{"formula": "Cd1 Cu2 Ge1 Se3 Te1", "sg": "Cm, monoclinic", "case": "H in an interstitial position (H(i))", "xc": "the study of a defect (r2SCAN+rVV10, against HSE06's band edges)", "ΔE_f of the defect at midgap under optimal growth conditions for its formation [eV]": 1.62}
{"formula": "titanium niobium carbide (Ti3NbC4)", "sg": "Cmmm, orthorhombic", "case": "(201)-oriented surface", "xc": "r2SCAN meta-GGA", "E_vac − E_F [eV]": 4.02}
{"formula": "cesium lead copper fluoride (Cs3Pb4CuF12)", "sg": "I-42m, tetragonal", "xc": "HSE06 hybrid DFT", "calculated E_g [eV]": 2.66}
{"formula": "Ba-Pt-Al compound BaPtAl3", "sg": "I4mm, tetragonal", "xc": "r2SCAN meta-GGA", "bulk modulus [GPa]": 74}